Simulation summary

bare, unpassivated (-111) surface of the monoclinic polymorph of HfO2, C atom (bonded to 3 H and C; one of 3 alike) of intact adsorbed dicobalt hexacarbonyl tert-butylacetylene, coverage 0.76 per nm² by PBEsol ΔSCF on r2SCAN+rVV10 geometries (remark: its lab check passed, but had no case like this; at best metastable, as a reacted form is lower) => core-level C 1s binding energy (from the vacuum level of the adsorbate-free surface, calibrated to one measured line) 289.47 eV
a-In-Zn-O (cation ratio In:Zn = 1:1), 36 Zn atoms, defect-free, quenched sample 5 by r2SCAN with semicore states (remark: such values missed their lab check; a learned potential made the glass) => mean size of the quadrupole coupling C_Q of ⁶⁷Zn (over all) 22.8 MHz, mean size of the quadrupole coupling C_Q of ⁶⁷Zn (over the 29 bonded to 4 O) 22.8 MHz, mean size of the quadrupole coupling C_Q of ⁶⁷Zn (over the 6 bonded to 5 O) 17.9 MHz
reaction Al(N(CH3)2)2Cl* → Al(N(CH3)2)2* + Cl* on Al/Cu-terminated θ-CuAl2(101) by rev-vdW-DF2 (remark: this method puts whole depositions too far uphill) => reaction energy (each species adsorbed separately) 0.47 eV
rutile GeO2 (P42/mnm, No. 136), silver at the germanium position (Ag_Ge), charge 0, spin 1/2, about D2h symmetry, nucleus: Ge with 6 O at 1.82 to 1.92 Å, 3.48 Å from the atom with the most spin, mean of 4 alike by hybrid DFT (HSE06) (remark: the isotropic part lacks core polarization) => principal ⁷³Ge hyperfine value (smallest in size) -0.22 MHz, principal ⁷³Ge hyperfine value (middle in size) 0.91 MHz, principal ⁷³Ge hyperfine value (largest in size) 0.96 MHz
ZrSiO4 (amorphous), reaction Si-O + NH3 → Si-NH2 + H-O of one molecule with one Si-O bond, at one 1.64 Å bond picked for a low transition state, with the attacked Si bonded to 4 O, and the leaving O to 1 Si and 2 Zr at angles of 100° and 137° to the bond by r2SCAN on r2SCAN+rVV10 geometries (remark: barely checked against measurements; a learned potential made the glass; other bonds change too; probably about 0.2 eV too low, to judge by coupled cluster on molecules; the search is unsure in glasses with a metal) => transition-state energy (relative to the free gas and the empty glass) 0.46 eV
isolated H atom on free-standing pristine single-layer 1H-MoS2 by HSE06-D3(BJ) on r2SCAN+rVV10 geometries (remark: barely checked against measurements) => binding energy (at its deepest site, against the free atom, positive if bound) 0.77 eV, energy relative to ½ H2 (at its deepest site) 1.49 eV
wurtzite GaN(0001) film sandwiched between V-terminated VN(111) electrodes under short-circuit conditions, 8 cation planes thick, rock-salt VN strained to fit the film, single domain, at the interface that the polarization points away from by r2SCAN+rVV10 (remark: not checked against measurements; an interface reacted) => distance from the film's outermost cations to the electrode's first plane 2.32 Å, buckling of the electrode's first plane 0.18 Å, Bader charge of the nearer half of the electrode 9.26 e/nm², mean Bader charge of the film's outermost N -1.57 e, greatest height of the film's N beyond its outermost cations 1.16 Å
Pt2Si (I4/mmm, No. 139), free-standing 0.77 nm diameter [100] nanowire, 12 atoms per repeat, as Pt8Si4 by RPBE on rescaled r2SCAN geometries (remark: this method missed its lab check on elements' work functions) => work function 4.61 eV
SiCl2I2 adsorbed on the (010) surface of NiSi with mixed Ni/Si termination (lattice parameters b < a < c) by detailed balance with unit sticking on rev-vdW-DF2 (remark: this method missed its lab check on binding energies) => log10 of the desorption rate constant in s⁻¹ (200 °C) 8.2, log10 of the desorption rate constant in s⁻¹ (300 °C) 9.6, log10 of the desorption rate constant in s⁻¹ (400 °C) 10.6
normal spinel MgAl2O4, interstitial palladium (Pd_i), with the pure elements as reservoirs by hybrid DFT (HSE06) (remark: a lower state may be missing; a hybrid suits this metal reservoir poorly; not checked against measurements) => formation energy with Fermi level in mid gap 6.83 eV, most stable charge with Fermi level in mid gap 1 e, formation energy with Fermi level at valence band top (charge +3) -1.32 eV, formation energy with Fermi level at valence band top (charge +2) 0.43 eV, formation energy with Fermi level at valence band top (charge +1) 3.24 eV, formation energy with Fermi level at valence band top (charge 0) 7.29 eV
polar orthorhombic ZrO2 (space group 29) with cation-site Ga at 6.25% and compensating O vacancies on 1.56% of the O sublattice, (001) film at +3% biaxial strain, one quasi-random Zr30Ga2O63 cell, uniform polarization reversal with oxygen crossing the cation planes, through Pbcm by r2SCAN+rVV10 (remark: this method missed its lab check; the polar phase is strongly distorted; real films switch at far lower fields) => intrinsic coercive field from the path's steepest slope (forward) 16.6 MV/cm, intrinsic coercive field from the path's steepest slope (backward) 15.1 MV/cm
α-Al2O3, complex of an aluminum monovacancy and calcium at the aluminum position (V_Al–Ca_Al), charge -2, atom: O with 1 O at 1.49 Å, 2 Al at 1.87 to 1.93 Å and 1 Ca at 2.16 Å, 1.8 Å from the defect by DFT (r2SCAN) => Bader charge of O (ground state) -0.87 e, change in the Bader charge of O (from the perfect crystal) 0.80 e
a-In-Ga-O (cation ratio In:Ga = 1:5), O atom (bonded to 1 In and 2 Ga; 3.74 Å from the defect) at interstitial H (charge +1; as a hydroxyl; nearest metals Ga at 2.4 Å, Ga at 2.6 Å, Ga at 2.9 Å, Ga at 2.9 Å and In at 3.1 Å) by LAK on r2SCAN geometries (remark: such values missed their lab check; a learned potential made the glass; includes a lasting rearrangement of the glass) => quadrupole coupling C_Q of ¹⁷O 4.47 MHz
bare Ru(0001) surface, band of the antisymmetric deformation of CH3 bonded to three Ru (2 modes per cell) at the reacting site after the step AlMe2(OiPr) → AlMe(OiPr)* + Me*, 1.0 nm² cell by r2SCAN+rVV10 (remark: such values missed their lab check in r2SCAN+rVV10; the product may have lower forms) => harmonic wavenumber of the band's lowest mode 1301 cm-1, harmonic wavenumber of the band's highest mode 1329 cm-1
SiO2(101) (α-cristobalite, 4.9 single silanols/nm²), reaction O-H* + SnMe(NMe2)3 → O-SnMe(NMe2)2* + HNMe2 (first ligand exchange), 1.63 nm² cell by HSE06-D3(BJ)//r2SCAN+rVV10 (remark: r2SCAN+rVV10 missed its lab check on barriers; a barrierless path may exist) => activation barrier (from the adsorbed state) 0.17 eV, transition-state energy (relative to the separated reactants) -1.25 eV, reverse barrier (from the adsorbed products) 0.64 eV, overall barrier (largest rise from any state to a later one, desorption included) 0.43 eV
Si, complex of interstitial nitrogen and bismuth at a substitutional site (N_i–Bi_Si), net spin 1 μB at charge +1 and 0 μB at charge 0 by DFT (r2SCAN) (remark: such values missed their lab check) => relaxation energy (charge +1, from the geometry of charge 0) 0.23 eV, Huang Rhys factor (charge +1, from the geometry of charge 0) 24, effective phonon energy (charge +1, along the +1/0 configuration coordinate) 10 meV, relaxation energy (charge 0, from the geometry of charge +1) 0.33 eV, Huang Rhys factor (charge 0, from the geometry of charge +1) 17, effective phonon energy (charge 0, along the +1/0 configuration coordinate) 19 meV
reaction Ni(CH2CHCH2)(Cp)* → Ni(CH2CHCH2)* + (Cp)* on Ni-terminated δ-Ni2Si(100) (axes b < a < c) precovered with 1.9 CH2CHCH2 per nm², 1.05 nm² cell by RPBE//rev-vdW-DF2 (remark: the layer rearranges into a higher form than its reference, and a lower one may exist; it binds differently on the clean surface) => energy of the transition state less that on the clean surface, both relative to the gas 1.82 eV
cyclo-C(CHCHO)CHCHCHCH adsorbed on Rh(100) by rev-vdW-DF2 => shortest bond from adsorbate O to surface Rh 2.02 Å, shortest bond from adsorbate C to surface Rh 2.12 Å, O-C bond length within the adsorbate 1.33 Å, longest C-C bond length within the adsorbate 1.48 Å
the aqueous cleavage of the Si-N bond of Si(OH)3-NHSiH3 (a cluster model of silicon nitride) by acid hydrolysis with H3O⁺, 6 further explicit waters, etchant at 1 mol/L, associative path by B3LYP-D4/C-PCM (remark: this method missed its lab check; ωB97M-V's Si-N barriers are far below those from measured etch rates) => Gibbs energy rise at 25 °C (between the two points that set ωB97M-V's barrier) 41.1 kJ/mol
bare hexagonal La2O3(0001), surface O atom (bonded to 2 La, and to C of the adsorbate; 0.9 Å above the adsorbate-free surface's top heavy atom) beside intact adsorbed HCOOH, coverage 0.83 per nm² by r2SCAN ΔSCF on r2SCAN+rVV10 geometries (remark: its lab check passed, but had no case like this; at best metastable, as a reacted form is lower; a bond of the surface opens; a little less sure, as it converged slowly) => core-level O 1s binding energy (from the vacuum level of the adsorbate-free surface, calibrated to one measured line) 535.17 eV
substitutional V on the W site in amorphous WSi2, mean over sites by DFT (r2SCAN) (remark: not checked against measurements; a learned potential made the glass; sites were chosen for an easy hop of the host's atom) => binding energy to a neighbouring W vacancy (positive if they attract) -0.14 eV, barrier to hop into a neighbouring W vacancy 1.79 eV, activation energy of the vacancy hop relative to W's own (barrier difference less binding) -0.42 eV
bare W(110) surface, band of the C-H stretch of CH bonded to two C and two W (mixed with the C-H stretch of CH bonded to two C and W; one mode per cell) at the reacting site after the step aniline → NHPh* + H* (aniline dissociates at a bond to H), 1.1 nm² cell by rev-vdW-DF2 (remark: such values missed their lab check in r2SCAN+rVV10; the product may have lower forms) => harmonic wavenumber 2986 cm-1
D1a WNi4 by r2SCAN + SOC + Boltzmann transport (remark: the same calculation in r2SCAN missed its lab check) => electron mean free path at 295 K, as ρλ over the phonon-limited resistivity (along a) 4.32 nm, electron mean free path at 295 K, as ρλ over the phonon-limited resistivity (along c) 4.59 nm, current-weighted electron mean free path at 295 K (along a) 4.97 nm, current-weighted electron mean free path at 295 K (along c) 5.15 nm
TiN(111) covered by 2/3 ML O + 1/3 ML OH, both on the N sites that continue the bulk lattice, C atom (in C11H24HfN3, which has no bond to the surface; bonded to H, 2 C and Hf; one of 5 alike) of reacted HfCp(NMe2)3 (turned into C11H24HfN3 (with H from the slab, with no bond to the surface)), coverage 0.62 per nm² by r2SCAN on r2SCAN+rVV10 geometries (remark: an idealized termination; other products may be lower) => Bader charge of C (ground state) -0.21 e, range of the initial-state C 1s shifts over the like atoms (highest less lowest) 0.42 eV
amorphous 3:2:1 indium-gallium-zinc oxide, Ga atom (bonded to 4 O; to 5 O without the defect; 3.92 Å from the defect) at an O vacancy with one H 6.8 Å away (charge +1; as H on metal; the missing O was bonded to 2 In, 1 Ga and 1 Zn; the metals nearest to the vacant site are Zn at 1.9 Å, In at 1.9 Å, Ga at 2.3 Å, In at 2.5 Å and In at 3.4 Å) by DFT (r2SCAN) (remark: not checked against measurements; a learned potential made the glass; includes a lasting rearrangement of the glass; without the cell's charged background, about 0.2 eV higher per unit of positive charge; with the core hole its sign may differ) => initial-state Ga 1s binding-energy shift (relative to its element's mean in the defect-free film) -0.08 eV, initial-state Ga 1s binding-energy shift (relative to the same atom without the defect) 0.22 eV
zinc-blende BP (F-43m, No. 216), lanthanum at the boron position (La_B), charge +1, 1 unpaired electron, La relaxed off the site by DFT (r2SCAN) (remark: rough, as its electronic state depends on the k-points) => displacement of La from the lattice site 0.71 Å
non-crystalline SiO2 with 1 mol of OH per 6 mol of Si (simulation cell Si36O75H6), reaction Si-O + CH3OH → Si-OCH3 + H-O of one molecule with one Si-O bond, at one 1.64 Å bond picked as typical, with the attacked Si bonded to 4 O, and the leaving O to 2 Si at an angle of 132° to the bond by r2SCAN+rVV10 (remark: this method missed its lab check on reaction energies; the glass is a bond-switching model; includes a lasting rearrangement of the glass) => reaction energy (from the free gas and the empty glass, negative if favourable) 0.64 eV
β-Si3N4(0001) surface with 6.0 OH and 6.0 NH groups per nm², surface N atom (bonded to 2 H and 2 Si; donating an H bond to F, donating 2 H bonds to O; 1.3 Å below the adsorbate-free surface's top heavy atom) beside intact adsorbed MoF6, coverage 0.67 per nm² by r2SCAN on r2SCAN+rVV10 geometries (remark: the surface is metastable, as it has a lower form; a bond of the surface opens) => Bader charge of N (ground state) -1.79 e, Bader charge of N (with the core hole, counting its charge) -1.58 e
AlN, complex of scandium at the aluminum position and germanium at the aluminum position (Sc_Al–Ge_Al), in its lowest form at each charge by DD-r2SCAN (remark: not checked against measurements) => relaxation volume (charge -1, Fermi level at the valence band top) 14.6 Å³, relaxation volume (charge -1, Fermi level at the conduction band bottom) 7.6 Å³, slope of the formation energy with tensile biaxial strain in the (001) plane (charge -1, Fermi level at the valence band top) -350 meV/%, slope of the formation energy with tensile strain under uniaxial stress along [100] (charge -1, Fermi level at the valence band top, minimum over orientations) -139 meV/%, slope of the formation energy with tensile strain under uniaxial stress along [100] (charge -1, Fermi level at the valence band top, maximum over orientations) -118 meV/%
Ca-Sn co-doped wurtzite AlN with 25% Ca and 25% Sn on the cation sites, stress-free, one quasi-random Al24Ca12Sn12N48 cell by DFT-LDA (remark: not checked against measurements) => lattice constant a 3.345 Å, lattice constant c 5.271 Å
4H-SiC, complex of scandium at the silicon position and chlorine at the carbon position (Sc_Si–Cl_C), 4H polytype, charge +1, spin 1/2, on the quasi-cubic site of C and the quasi-cubic site of Si, about Cs symmetry, nucleus: Si with 4 C at 1.89 to 1.90 Å and 1 Si at 2.61 Å, 2.61 Å from the atom with the most spin, mean of 2 alike by DD-PBE0 on HSE06 geometries (remark: the isotropic part lacks core polarization) => isotropic ²⁹Si hyperfine coupling a -15.8 MHz, axial ²⁹Si hyperfine coupling b (A∥ = a + 2b) -1.79 MHz
Mo (Im-3m, No. 229), Si-N pair (Si on Mo's site and interstitial N), 108-site supercell, 2.72 Å apart, sharing no host neighbours, N beside 5 Mo by DFT (r2SCAN) => shortest N-Mo distance 1.92 Å